Simulation summary

With r²SCAN, we obtain for an ordered substitutional alloy with Mg occupying 1/16 of the Cu sites in Cu (space group Fm-3m) (neutral Cu15Mg cell of symmetry Im-3m, in tension along [110], other stresses relaxed) an energy relative to the unstrained structure at 1% tensile strain of 0.5 meV/atom, an energy relative to the unstrained structure at 2.5% tensile strain of 2.8 meV/atom, an energy relative to the unstrained structure at 5% tensile strain of 9.3 meV/atom, an energy relative to the unstrained structure at 6.2% tensile strain of 13.2 meV/atom, an energy relative to the unstrained structure at 7% tensile strain of 15.5 meV/atom and an energy relative to the unstrained structure at 7.5% tensile strain of 17.2 meV/atom.